Computed values

- amorphous oxide of In and Zn in the atomic ratio 5:1, O atom (bonded to 2 In and 1 Zn; 2.72 Å from the defect) at interstitial H (charge -1; as a hydroxyl; nearest metals Zn at 2.5 Å, In at 2.6 Å, In at 2.9 Å, In at 2.9 Å and In at 3.0 Å): r2SCAN (remark: not checked against measurements; a learned potential made the glass; it may ionize in a larger cell; metals trap two of the electrons, and in HSE06 such forms are almost never as stable as charge +1; without the cell's charged background, about 0.2 eV higher per unit of positive charge; with the core hole its sign may differ) initial-state O 1s core-level shift (CLS) from the mean O binding energy in the defect-free film -0.70 eV, change in the atom's initial-state O 1s binding energy on introducing the defect -0.01 eV
- amorphous oxide of Ga and Zn in the atomic ratio 2:1, O atom (neighbours Ga at 1.87 Å (which has 4 O), Ga at 1.89 Å (4 O), Ga at 1.92 Å (5 O)), quenched structure 6, no defects, broadening of 1 eV, energy axis shifted so the ZnO peak matches experiment: r2SCAN with half a core hole (remark: such values missed their lab check; a learned potential made the glass) O K-edge onset energy (σ = 0.25 Mb) 532.98 eV, center of gravity of the O K-edge absorption from 528 to 548 eV 539.17 eV, 1st peak energy in O K-XANES (of 3 peaks) 536.6 eV, O K-edge NEXAFS peak energy (2nd peak out of 3) 539.5 eV, O K-edge XANES peak position (peak 3 of 3) 547.1 eV
- elementary step Al(CH3)3* → Al(CH3)2* + CH3* over the Al termination of Al3Ti(110) in the presence of preadsorbed bromine (8.6 atoms/nm²), 1.4 nm² of surface per periodic cell: rev-vdW-DF2 (remark: this method missed its lab check on clean surfaces' barriers; the surface itself rearranges; the layer rearranges into a lower form than its reference; an adsorbed state may be short-lived; it may split as it lands; the layer has a lower arrangement that the search missed; counts from the reactant's rearranged layer; the top may be too high, as its layer is in a higher form than the reactant's; may include a further rebuilding of the surface) activation energy (E_a) relative to the adsorbed reactant state 0.70 eV
- hydroxylated monoclinic ZrO2(-111), with 4.5 bridging OH per nm², C atom (bonded to H, 2 C and Hf; C-C 1.41 to 1.42 Å, C-Hf 2.53 Å; one of 5 alike) of intact adsorbed HfCp2Cl2, coverage 0.75 per nm²: r2SCAN ΔSCF on r2SCAN+rVV10 geometries (remark: not checked against measurements; partly dissociated, with a bond stretched by over 18%; at best metastable, as a reacted form is lower; a bond of the surface opens) core-level C 1s binding-energy shift (relative to C bonded to H, 2 C and Hf in gaseous HfCp2Cl2) -1.32 eV, initial-state part of the C 1s shift (relative to C bonded to H, 2 C and Hf in gaseous HfCp2Cl2) -0.41 eV, final-state (screening) part of the C 1s shift (relative to C bonded to H, 2 C and Hf in gaseous HfCp2Cl2) -0.91 eV